Relaxed structures from a DFT study of interstitial Ti at the Frank partial of vacancy type in Si (Fd-3m)

They can include metastable forms and reference structures, such as a clean host or a free molecule. Learned potentials proposed many of the starting structures, and made any amorphous part.

The defect in the dipole's cell (Si616Ti, charge +1, net moment 1 μB), relaxed in r2SCAN:
617
Lattice="21.269 -20.057 -2.2998 19.0102 20.057 1.6686 0 0 15.3992" pbc="T T T"
Si 29.527 -3.325 -0.663
Si 34.01 -6.029 -0.553
Si 36.241 -2.778 -0.576
Si 36.239 -0.381 -0.568
Si 31.849 -7.067 -0.541
Si 27.449 -4.51 -0.457
Si 33.994 -3.619 -0.541
Si 23.001 -13.393 -0.352
Si 23.022 -11.045 -0.362
Si 29.715 -10.614 -0.448
Si 25.249 -10.187 -0.396
Si 25.266 -7.836 -0.405
Si 20.731 -7.299 -0.362
Si 27.454 -6.865 -0.449
Si 20.709 -4.997 -0.365
Si 22.907 -4.234 -0.382
Si 18.584 -1.134 -0.388
Si 18.452 -17.268 -0.305
Si 20.723 -16.523 -0.324
Si 20.747 -14.174 -0.325
Si 16.232 -13.263 -0.273
Si 16.22 -10.915 -0.277
Si 18.497 -10.321 -0.319
Si 18.496 -8.009 -0.335
Si 14.014 -6.87 -0.286
Si 14.027 -4.537 -0.328
Si 16.333 -4.166 -0.348
Si 22.684 -1.961 -0.335
Si 24.776 -1.134 -0.296
Si 11.76 -9.695 -0.177
Si 11.724 -7.311 -0.151
Si 24.721 1.135 -0.234
Si 26.968 1.45 -0.18
Si 7.352 -6.049 -0.071
Si 7.386 -3.633 -0.031
Si 9.655 -2.883 -0.039
Si 0.573 0.391 0.042
Si 2.819 -0.386 0.058
Si 7.312 0.435 0.141
Si 9.546 -0.35 0.247
Si 29.685 -0.617 1.231
Si 13.174 -1.362 1.274
Si 39.71 -0.381 1.326
Si 37.47 0.404 1.32
Si 30.7 -6.334 1.379
Si 30.638 -3.897 1.375
Si 32.818 -2.816 1.386
Si 15.452 -1.137 1.424
Si 32.983 3.792 1.431
Si 32.978 6.174 1.445
Si 26.373 -13.27 1.542
Si 26.394 -10.898 1.525
Si 28.576 -9.906 1.482
Si 28.604 -7.525 1.472
Si 24.112 -7.16 1.529
Si 24.104 -4.833 1.532
Si 26.301 -3.917 1.506
Si 19.586 -1.919 1.55
Si 32.963 -0.339 1.46
Si 15.433 1.127 1.521
Si 28.554 7.392 1.508
Si 28.519 9.771 1.533
Si 21.869 -17.289 1.598
Si 24.126 -16.495 1.583
Si 17.346 -14.095 1.642
Si 24.145 -14.134 1.571
Si 19.618 -13.411 1.609
Si 19.63 -11.074 1.601
Si 21.881 -10.32 1.569
Si 21.887 -7.989 1.559
Si 15.108 -7.725 1.636
Si 17.398 -7.231 1.595
Si 17.411 -4.936 1.578
Si 19.628 -4.224 1.565
Si 12.958 -3.648 1.597
Si 25.993 -1.632 1.609
Si 21.727 -1.152 1.598
Si 17.54 1.95 1.588
Si 30.71 3.205 1.555
Si 23.952 4.185 1.642
Si 26.255 4.581 1.631
Si 26.271 6.917 1.613
Si 21.788 8.036 1.649
Si 24.079 10.978 1.621
Si 24.09 13.34 1.635
Si 12.848 -10.598 1.736
Si 15.124 -10.063 1.657
Si 27.532 0.152 1.687
Si 21.702 1.148 1.655
Si 23.85 1.913 1.727
Si 17.36 4.229 1.671
Si 12.776 4.417 1.737
Si 19.561 5.005 1.656
Si 19.549 7.311 1.672
Si 14.99 7.809 1.714
Si 15.018 10.17 1.724
Si 21.799 10.356 1.653
Si 17.246 11.043 1.692
Si 17.271 13.396 1.698
Si 19.528 14.184 1.676
Si 19.553 16.535 1.689
Si 21.829 17.287 1.676
Si 8.407 -6.985 1.839
Si 10.652 -6.359 1.8
Si 10.655 -3.943 1.845
Si 12.804 6.794 1.755
Si 10.563 10.586 1.774
Si 3.97 -3.555 1.925
Si 6.24 -2.803 1.911
Si 10.694 3.141 1.935
Si 6.233 3.652 1.942
Si 6.243 6.044 1.914
Si 8.422 7.042 1.878
Si 6.194 -0.392 2.04
Si 3.958 0.403 1.995
Si 3.998 2.795 1.957
Si 10.561 0.678 2.227
Si 31.059 0.941 2.248
Si 12.602 -0.114 3.141
Si 31.851 -7.066 3.299
Si 34.019 -6.035 3.282
Si 34.015 -3.628 3.271
Si 29.444 -3.207 3.305
Si 36.272 -2.787 3.261
Si 36.433 -0.398 3.275
Si 34.252 0.435 3.281
Si 34.09 2.866 3.33
Si 36.348 3.597 3.305
Si 29.715 -10.612 3.404
Si 25.26 -7.846 3.45
Si 27.443 -6.88 3.407
Si 27.458 -4.534 3.425
Si 16.443 -1.898 3.371
Si 14.223 1.585 3.44
Si 29.65 4.182 3.444
Si 31.895 7.083 3.385
Si 20.734 -16.521 3.532
Si 20.752 -14.173 3.53
Si 23.004 -13.394 3.502
Si 23.021 -11.047 3.491
Si 18.496 -10.323 3.532
Si 25.246 -10.194 3.457
Si 18.498 -8.008 3.517
Si 20.737 -7.295 3.49
Si 20.721 -4.989 3.486
Si 14.028 -4.535 3.525
Si 16.334 -4.166 3.503
Si 22.924 -4.224 3.469
Si 22.737 -1.943 3.52
Si 18.584 -1.134 3.468
Si 18.545 1.165 3.516
Si 27.374 3.692 3.532
Si 29.625 6.544 3.453
Si 25.179 7.776 3.543
Si 25.171 10.121 3.54
Si 27.441 10.688 3.48
Si 18.469 -17.268 3.554
Si 16.226 -13.276 3.575
Si 16.216 -10.922 3.574
Si 14.015 -6.867 3.567
Si 24.854 -1.142 3.555
Ti 29.175 -0.61 3.625
Si 24.919 1.123 3.633
Si 20.69 1.935 3.569
Si 13.976 3.868 3.636
Si 20.656 4.241 3.576
Si 16.163 4.823 3.606
Si 22.875 4.959 3.567
Si 16.158 7.15 3.629
Si 22.891 7.258 3.57
Si 18.385 7.996 3.602
Si 18.4 10.329 3.611
Si 20.653 11.097 3.584
Si 20.676 13.436 3.594
Si 16.124 14.139 3.627
Si 22.953 14.139 3.569
Si 16.141 16.504 3.631
Si 18.404 17.299 3.618
Si 11.76 -9.69 3.679
Si 11.725 -7.307 3.703
Si 27.226 1.359 3.715
Si 11.667 7.486 3.692
Si 11.702 9.874 3.691
Si 13.875 10.891 3.655
Si 13.895 13.272 3.656
Si 7.351 -6.048 3.781
Si 7.384 -3.632 3.82
Si 9.654 -2.882 3.811
Si 9.562 6.315 3.803
Si 2.822 -0.384 3.91
Si 0.578 0.391 3.895
Si 7.367 2.87 3.871
Si 9.549 3.886 3.853
Si 7.308 0.436 3.99
Si 9.543 -0.349 4.097
Si 31.034 0.737 4.754
Si 13.167 -1.362 5.122
Si 33.074 -0.399 5.146
Si 30.72 -6.363 5.238
Si 30.699 -3.945 5.178
Si 32.872 -2.858 5.196
Si 39.747 -0.383 5.203
Si 37.524 0.404 5.207
Si 28.578 -9.905 5.338
Si 28.607 -7.523 5.325
Si 15.444 -1.137 5.272
Si 30.709 3.121 5.284
Si 32.98 3.756 5.265
Si 32.966 6.154 5.294
Si 24.129 -16.494 5.438
Si 24.147 -14.133 5.424
Si 26.374 -13.269 5.395
Si 26.396 -10.896 5.378
Si 21.876 -10.324 5.421
Si 21.884 -7.994 5.413
Si 17.394 -7.236 5.445
Si 24.109 -7.166 5.383
Si 17.411 -4.939 5.428
Si 24.091 -4.842 5.394
Si 19.63 -4.226 5.414
Si 26.285 -3.938 5.363
Si 12.956 -3.647 5.447
Si 19.601 -1.921 5.396
Si 21.747 -1.154 5.444
Si 15.429 1.127 5.369
Si 17.537 1.952 5.434
Si 28.548 7.421 5.395
Si 28.513 9.792 5.405
Si 21.874 -17.289 5.456
Si 17.334 -14.109 5.493
Si 19.608 -13.419 5.46
Si 19.624 -11.082 5.454
Si 15.114 -10.078 5.507
Si 15.104 -7.736 5.487
Si 26.052 -1.649 5.467
Si 21.742 1.147 5.479
Si 23.903 1.902 5.543
Si 17.359 4.23 5.519
Si 23.964 4.179 5.482
Si 26.271 4.551 5.463
Si 19.56 5.006 5.504
Si 26.276 6.899 5.454
Si 19.548 7.313 5.52
Si 21.787 8.038 5.498
Si 21.798 10.357 5.503
Si 17.246 11.044 5.541
Si 24.078 10.98 5.473
Si 24.089 13.342 5.486
Si 17.273 13.397 5.546
Si 19.529 14.185 5.525
Si 19.557 16.536 5.537
Si 21.831 17.289 5.526
Si 12.839 -10.62 5.586
Si 12.774 4.418 5.586
Si 12.802 6.795 5.604
Si 14.99 7.809 5.563
Si 15.019 10.169 5.571
Si 10.564 10.587 5.622
Si 8.404 -6.981 5.696
Si 10.65 -6.359 5.652
Si 10.653 -3.942 5.696
Si 8.422 7.043 5.73
Si 3.97 -3.553 5.776
Si 6.24 -2.802 5.763
Si 27.699 0.037 5.757
Si 3.957 0.403 5.849
Si 3.998 2.795 5.809
Si 10.693 3.142 5.784
Si 6.233 3.653 5.794
Si 6.243 6.045 5.766
Si 6.193 -0.391 5.892
Si 10.557 0.679 6.077
Si 29.776 -0.753 6.626
Si 12.598 -0.114 6.99
Si 34.029 -6.049 7.127
Si 34.034 -3.648 7.109
Si 29.566 -3.191 7.093
Si 36.275 -2.789 7.106
Si 36.36 -0.395 7.101
Si 34.145 0.428 7.093
Si 31.862 -7.08 7.156
Si 16.44 -1.9 7.213
Si 34.063 2.846 7.177
Si 36.329 3.584 7.151
Si 31.883 7.053 7.235
Si 23.025 -11.041 7.341
Si 29.716 -10.615 7.257
Si 25.253 -10.178 7.307
Si 25.277 -7.823 7.302
Si 20.727 -7.304 7.341
Si 27.467 -6.833 7.26
Si 20.71 -4.998 7.339
Si 27.489 -4.462 7.271
Si 22.911 -4.233 7.325
Si 18.581 -1.135 7.304
Si 18.558 1.165 7.35
Si 14.218 1.584 7.286
Si 29.647 4.035 7.251
Si 29.634 6.444 7.28
Si 27.437 10.695 7.343
Si 18.449 -17.274 7.404
Si 20.721 -16.525 7.382
Si 20.746 -14.175 7.381
Si 23.001 -13.391 7.352
Si 16.191 -13.314 7.424
Si 16.197 -10.952 7.424
Si 18.479 -10.341 7.382
Si 18.488 -8.023 7.368
Si 14.011 -6.873 7.416
Si 14.025 -4.54 7.373
Si 16.331 -4.168 7.35
Si 22.758 -1.951 7.361
Si 24.876 -1.137 7.414
Si 20.707 1.934 7.392
Si 27.349 3.659 7.385
Si 20.658 4.24 7.42
Si 22.878 4.954 7.409
Si 22.892 7.254 7.415
Si 25.18 7.763 7.385
Si 25.171 10.113 7.386
Si 20.653 11.098 7.433
Si 20.677 13.437 7.444
Si 22.953 14.141 7.419
Si 11.756 -9.702 7.527
Si 24.886 1.129 7.491
Si 13.976 3.868 7.484
Si 16.163 4.824 7.455
Si 16.158 7.15 7.478
Si 11.668 7.486 7.543
Si 18.384 7.997 7.45
Si 11.703 9.874 7.54
Si 18.4 10.329 7.46
Si 13.877 10.888 7.502
Si 13.899 13.268 7.498
Si 16.129 14.135 7.478
Si 16.149 16.498 7.48
Si 18.411 17.298 7.469
Si 11.722 -7.316 7.551
Si 7.349 -6.045 7.635
Si 27.177 1.347 7.644
Si 7.383 -3.63 7.672
Si 9.652 -2.882 7.662
Si 7.367 2.869 7.722
Si 9.549 3.886 7.704
Si 9.563 6.314 7.654
Si 2.832 -0.386 7.773
Si 0.593 0.391 7.767
Si 7.307 0.436 7.844
Si 9.542 -0.348 7.949
Si 30.756 0.358 8.707
Si 32.978 -0.431 8.947
Si 30.727 -3.907 9.023
Si 32.904 -2.871 9.036
Si 13.17 -1.362 8.97
Si 39.707 -0.382 9.047
Si 37.463 0.398 9.046
Si 30.718 -6.342 9.073
Si 15.447 -1.137 9.117
Si 30.636 2.907 9.1
Si 32.9 3.667 9.108
Si 32.926 6.088 9.14
Si 26.373 -13.267 9.244
Si 26.397 -10.893 9.227
Si 28.578 -9.898 9.185
Si 28.61 -7.511 9.174
Si 24.112 -7.156 9.232
Si 24.103 -4.83 9.239
Si 26.294 -3.894 9.211
Si 19.59 -1.927 9.231
Si 15.431 1.128 9.208
Si 28.555 7.367 9.225
Si 28.518 9.754 9.245
Si 21.864 -17.291 9.304
Si 24.123 -16.495 9.286
Si 17.319 -14.122 9.341
Si 24.145 -14.133 9.273
Si 19.597 -13.425 9.308
Si 19.619 -11.087 9.302
Si 21.873 -10.324 9.269
Si 21.885 -7.993 9.261
Si 15.096 -7.748 9.334
Si 17.385 -7.244 9.294
Si 17.4 -4.947 9.276
Si 19.616 -4.232 9.263
Si 12.956 -3.648 9.296
Si 21.733 -1.158 9.273
Si 21.707 1.142 9.323
Si 17.539 1.952 9.267
Si 23.955 4.175 9.329
Si 26.261 4.548 9.315
Si 19.561 5.006 9.35
Si 26.271 6.89 9.3
Si 21.787 8.036 9.344
Si 24.077 10.978 9.319
Si 24.088 13.341 9.335
Si 12.829 -10.64 9.432
Si 15.103 -10.092 9.355
Si 26.057 -1.605 9.355
Si 23.857 1.9 9.392
Si 17.36 4.23 9.366
Si 12.777 4.415 9.435
Si 19.547 7.313 9.368
Si 14.991 7.808 9.413
Si 15.02 10.168 9.42
Si 21.797 10.356 9.351
Si 17.248 11.041 9.392
Si 17.275 13.394 9.398
Si 19.53 14.183 9.377
Si 19.558 16.533 9.391
Si 21.832 17.288 9.379
Si 8.407 -6.991 9.54
Si 10.65 -6.362 9.499
Si 10.653 -3.945 9.544
Si 12.806 6.79 9.452
Si 10.568 10.576 9.477
Si 3.968 -3.556 9.629
Si 6.238 -2.801 9.615
Si 27.691 0.082 9.638
Si 10.695 3.14 9.633
Si 6.234 3.652 9.646
Si 6.244 6.044 9.617
Si 8.423 7.041 9.582
Si 6.194 -0.391 9.749
Si 3.958 0.403 9.71
Si 3.999 2.795 9.662
Si 10.564 0.678 9.928
Si 29.719 -0.695 10.601
Si 12.608 -0.112 10.84
Si 29.579 -3.171 10.938
Si 36.291 -0.393 10.949
Si 34.046 0.408 10.932
Si 31.867 -7.09 10.985
Si 34.029 -6.052 10.978
Si 34.034 -3.653 10.969
Si 36.267 -2.789 10.958
Si 34.027 2.825 11.023
Si 36.3 3.571 10.999
Si 29.717 -10.618 11.1
Si 25.281 -7.815 11.148
Si 27.473 -6.817 11.108
Si 27.493 -4.439 11.114
Si 16.441 -1.902 11.06
Si 18.582 -1.136 11.149
Si 14.233 1.585 11.136
Si 29.625 3.958 11.08
Si 29.625 6.388 11.119
Si 31.865 7.028 11.078
Si 20.712 -16.526 11.229
Si 20.743 -14.176 11.226
Si 22.999 -13.391 11.199
Si 23.026 -11.039 11.188
Si 18.474 -10.345 11.23
Si 25.255 -10.173 11.155
Si 18.483 -8.028 11.215
Si 20.721 -7.309 11.188
Si 20.702 -5.004 11.183
Si 14.024 -4.542 11.222
Si 16.328 -4.169 11.2
Si 22.9 -4.235 11.165
Si 22.703 -1.957 11.206
Si 24.803 -1.137 11.244
Si 18.532 1.163 11.194
Si 20.672 1.934 11.233
Si 27.318 3.662 11.249
Si 25.178 7.77 11.229
Si 25.171 10.116 11.232
Si 27.441 10.678 11.182
Si 18.434 -17.274 11.25
Si 16.183 -13.32 11.273
Si 16.192 -10.958 11.272
Si 14.01 -6.875 11.263
Si 24.805 1.129 11.346
Si 13.978 3.868 11.335
Si 20.654 4.24 11.268
Si 16.165 4.823 11.305
Si 22.874 4.957 11.256
Si 16.159 7.151 11.33
Si 22.89 7.256 11.262
Si 18.386 7.995 11.302
Si 18.399 10.328 11.313
Si 20.653 11.095 11.285
Si 13.903 13.264 11.349
Si 20.675 13.435 11.297
Si 16.129 14.136 11.328
Si 22.952 14.138 11.271
Si 16.147 16.5 11.331
Si 18.406 17.297 11.32
Si 11.756 -9.705 11.372
Si 11.721 -7.318 11.398
Si 11.673 7.476 11.391
Si 11.711 9.86 11.388
Si 13.88 10.885 11.353
Si 7.351 -6.048 11.479
Si 7.385 -3.633 11.519
Si 9.655 -2.883 11.511
Si 27.077 1.365 11.473
Si 9.566 6.309 11.503
Si 2.809 -0.386 11.622
Si 0.557 0.389 11.615
Si 7.371 2.868 11.572
Si 9.553 3.883 11.554
Si 7.315 0.435 11.693
Si 9.549 -0.35 11.798
Si 30.69 0.336 12.672
Si 30.742 -3.969 12.845
Si 13.177 -1.361 12.82
Si 32.924 -0.434 12.843
Si 30.73 -6.38 12.907
Si 32.892 -2.878 12.898
Si 39.667 -0.38 12.9
Si 37.402 0.397 12.902
Si 28.578 -9.906 13.028
Si 28.61 -7.523 13.015
Si 26.271 -3.892 13.048
Si 15.455 -1.137 12.969
Si 30.609 2.893 12.985
Si 32.877 3.662 12.958
Si 32.916 6.083 12.987
Si 21.866 -17.29 13.147
Si 24.124 -16.495 13.132
Si 24.144 -14.133 13.119
Si 26.373 -13.269 13.09
Si 19.622 -11.083 13.148
Si 26.396 -10.896 13.073
Si 21.874 -10.324 13.116
Si 21.883 -7.993 13.107
Si 17.388 -7.241 13.143
Si 24.108 -7.158 13.077
Si 17.402 -4.945 13.125
Si 24.089 -4.833 13.079
Si 19.619 -4.231 13.112
Si 12.958 -3.647 13.145
Si 19.576 -1.927 13.087
Si 21.714 -1.156 13.13
Si 15.439 1.127 13.067
Si 17.548 1.95 13.131
Si 28.557 7.355 13.065
Si 28.52 9.746 13.088
Si 17.325 -14.111 13.19
Si 19.602 -13.421 13.155
Si 15.108 -10.085 13.203
Si 15.098 -7.742 13.182
Si 25.961 -1.612 13.182
Si 21.648 1.144 13.172
Si 23.777 1.917 13.226
Si 17.361 4.228 13.218
Si 23.945 4.186 13.184
Si 26.249 4.581 13.161
Si 19.562 5.003 13.202
Si 26.265 6.912 13.15
Si 19.55 7.31 13.22
Si 21.789 8.033 13.196
Si 21.799 10.353 13.202
Si 17.246 11.044 13.245
Si 24.079 10.975 13.169
Si 24.09 13.338 13.184
Si 19.526 14.185 13.229
Si 19.549 16.535 13.244
Si 21.825 17.287 13.23
Si 12.833 -10.629 13.28
Si 10.652 -6.36 13.348
Si 12.779 4.415 13.287
Si 12.806 6.792 13.306
Si 14.991 7.811 13.266
Si 15.017 10.173 13.276
Si 10.571 10.57 13.313
Si 17.269 13.398 13.253
Si 8.408 -6.987 13.386
Si 10.655 -3.943 13.393
Si 27.564 0.081 13.433
Si 8.423 7.039 13.428
Si 3.97 -3.556 13.475
Si 6.24 -2.804 13.461
Si 3.96 0.402 13.548
Si 3.999 2.794 13.508
Si 10.697 3.139 13.484
Si 6.234 3.652 13.493
Si 6.244 6.043 13.464
Si 6.196 -0.392 13.591
Si 10.566 0.677 13.778
Si 29.498 -0.931 14.323
Si 12.609 -0.115 14.691
Si 33.973 0.444 14.835
Si 16.443 -1.898 14.917
Si 34.023 2.861 14.877
Si 36.304 3.581 14.85
Si 31.873 7.042 14.927
Si 14.231 1.583 14.988
Si 29.631 3.976 14.956
Si 29.63 6.405 14.974
Si 27.441 10.684 15.023
Si 18.545 1.165 15.065
Si 20.689 1.934 15.117
Si 27.314 3.72 15.096
Si 20.654 4.24 15.124
Si 22.873 4.958 15.115
Si 22.891 7.257 15.118
Si 25.179 7.772 15.088
Si 25.172 10.118 15.087
Si 20.654 11.095 15.134
Si 20.676 13.434 15.144
Si 22.953 14.137 15.119
Si 13.979 3.866 15.186
Si 16.166 4.821 15.156
Si 16.16 7.149 15.18
Si 11.669 7.486 15.243
Si 18.387 7.994 15.152
Si 11.702 9.875 15.242
Si 18.4 10.327 15.161
Si 13.873 10.895 15.209
Si 13.889 13.278 15.213
Si 16.119 14.143 15.183
Si 16.128 16.508 15.192
Si 18.392 17.299 15.175
Si 7.369 2.869 15.42
Si 9.551 3.885 15.402
Si 9.564 6.313 15.352
